Computed values

Calculations on Sc2In3 (P4/m) with r2SCAN yield a unit-cell edge length a of 7.161 Å, a c of 4.406 Å, a mass density of 6.385 g cm⁻³, a mean nearest-neighbour distance of 3.040 Å and a shortest nearest-neighbor distance of 3.024 Å.

Calculations on the Nb2Mo3 (0001) surface (R-3m) (9.2 Å film) with r2SCAN yield a mean nearest-neighbour distance of 2.630 Å, a height difference between the highest and lowest nuclei in the film of 7.788 Å and a shortest nearest-neighbor distance of 2.489 Å.

With vdW-DF3-opt2, we obtain for a sheet of TaMoS4 (Pmma) (1 layer) a WF of 6.19 eV.

Experiment gives undoped LuVO4 (I41/amd) a band gap of 3.8 eV (single crystal). With HSE06, we obtain for Cd(V) in zircon-type LuVO4 (1 in 6) a theoretical max. energy gap near EF of 2.248 eV, a theoretical HOMO-LUMO gap of 1.578 eV, a cell spin magnetic moment of 3 μ_B and a largest on-site spin moment of 0.606 μ_B.

Calculations on Ge(In) in Mg2NbRh4In (P4/mmm) (1 in 4) with r2SCAN yield a ΔE_sub of 0.18 eV.

Calculations on P(O) (site 2 of 2) in Ca2MgO3 (Immm) (1 in 15) with LDA yield a theoretical max. energy gap near EF of 2.322 eV and a theoretical HOMO-LUMO gap of 0.185 eV.

With r2SCAN, we obtain for Pt(Ni) (site 1 of 2) in MgNi2IrO6 (R3) (1 in 8) a unit-cell edge length a of 5.060 Å, a c of 13.66 Å, an average distance from the dopant site to its 6 nearest neighbors of 2.022 Å and a volumetric strain based on volume per atom of 1.727 %.

With PET-OMat-S (machine-learned potential), we obtain for a neutral Zr vacancy (site 3 of 4) in Zr4VC2N3 (Imm2) (30-atom cell, from the pure elements) a defect formation energy of 4.30 eV.

With HSE03+SOC, we obtain for the LaRuGe3 (100) surface (I4mm) (4.4 Å film) a D(E) averaged from about 0.2 eV below to about 0.2 eV above EF of 0.443 states/eV per atom.

Calculations on the Ti2RuNi2Al5 (110) surface (P4/mmm) (6.2 Å film) with HSE06 yield a D(E) averaged from about 0.2 eV below to about 0.2 eV above EF of 0.499 states/eV per atom.

Calculations on Ga(B) in YNi3AuB (P-31m) (1 in 6) with r2SCAN yield a ΔE_sub of 1.69 eV.

With HISS, we obtain for the BaTeS3 (001) surface (Pnma) (22.0 Å film) a theoretical energy gap of 3.17 eV.

With r2SCAN, we obtain for N substituting for S (6-fold site) in Nb3S4 (P63/m) (1 in 16) (remark: doubtful) a ΔE_sub of 1.48 eV.

With r2SCAN, we obtain for Co13Pd (Cm) a D(E) averaged from about 0.4 eV below to about 0.4 eV above EF of 0.832 states/eV per atom, a spin polarization ratio near the Fermi energy of -68.73 % and a largest on-site spin moment of 1.969 μ_B.

Calculations on the Zr3MnAl3Si2 (10-10) surface (P-62m) (17.0 Å film) with HSE06 (remark: doubtful: it includes the strain energy of another functional's geometry) yield a γ_surf of 1.73 J/m².

Calculations on AgCdHgAlTe4 (I-4) with PBEsol yield a bulk modulus B0 of 45 GPa.

With PBEsol, we obtain for Br(Se) (site 1 of 2) in La5AlSe8 (I-4) (1 in 16) a unit-cell edge length a of 8.965 Å, a c of 8.945 Å, an average distance from the dopant site to its 9 nearest neighbors of 3.273 Å and a volumetric strain based on volume per atom of 0.360 %.

Calculations on Ni(Fe) in MgHfFe4 (F-43m) (1 in 16) with TM yield a D(E) averaged from about 0.4 eV below to about 0.4 eV above EF of 0.765 states/eV per atom, a spin polarization ratio near the Fermi energy of -10.26 %, a cell spin magnetic moment of 23.83 μ_B and a largest on-site spin moment of 1.762 μ_B.

Calculations on Cd substituting for Tl in Na2AgTlCl6 (R3) (1 in 4) with r2SCAN+rVV10 yield a theoretical max. energy gap near EF of 1.981 eV and a theoretical HOMO-LUMO gap of 0.000 eV.

Calculations on a neutral B vacancy in Ba2SrB2O6 (C2/m) (33-atom cell) with r2SCAN yield a cell spin magnetic moment of 3 μ_B and a largest on-site spin moment of 1.035 μ_B.

With HISS, we obtain for W2Mo13 (P-1) a D(E) averaged from about 0.4 eV below to about 0.4 eV above EF of 0.401 states/eV per atom.

Calculations on La3SeO3 (R-3) with SevenNet-0 (machine-learned potential) yield an E_f of -3.09 eV per atom.

Calculations on AgIn4 (I4/m) with PBEsol yield a D(E) averaged from about 0.2 eV below to about 0.2 eV above EF of 0.454 states/eV per atom.

Calculations on Pb4GeSe5 (I4) with r2SCAN yield a unit-cell edge length a of 9.614 Å, a c of 6.156 Å, a mass density of 7.567 g cm⁻³, a mean nearest-neighbour distance of 2.875 Å and a shortest nearest-neighbor distance of 2.534 Å.

Calculations on Re(Pb) in beta-PbO2 (P4_2/mnm) (1 in 8) with HSE06 (remark: doubtful: it includes the strain energy of another functional's geometry) yield a ΔE_sub of -2.44 eV.

With LDA, we obtain for Ba8CaSe3Te6 (P31m) a theoretical energy gap of 1.35 eV.

With r2SCAN, we obtain for the (001) surface of Au5Zn2Al2 (C2/m) (5.2 Å film) a mean nearest-neighbour distance of 2.575 Å, a height difference between the highest and lowest nuclei in the film of 3.128 Å and a shortest nearest-neighbor distance of 2.523 Å.

With MN12-SX, we obtain for v(Zr)[0] in ZrI3 (P-31m) (24-atom cell) a theoretical max. energy gap near EF of 1.349 eV and a theoretical HOMO-LUMO gap of 1.349 eV.

With r2SCAN, we obtain for Zn4Sn3GeN8 (P1) a mean atomic volume of 13.0 Å3/atom.

Calculations on Ta(Nb) in A15 Nb3Sn (1 in 24) with r2SCAN (remark: doubtful: the cells may differ in a second way, such as a distortion that only some of them made, so their differences needn't come from the stated change) yield a D(E) averaged from about 0.4 eV below to about 0.4 eV above EF of 1.073 states/eV per atom.

With r2SCAN, we obtain for CsH2N (P1) a unit-cell edge length a of 4.216 Å, a lattice parameter b of 4.526 Å and a c of 4.554 Å.

With BEEF-vdW, we obtain for the BaCaPt (100) surface (P4/nmm) (11.8 Å film) a D(E) averaged from about 0.2 eV below to about 0.2 eV above EF of 0.554 states/eV per atom.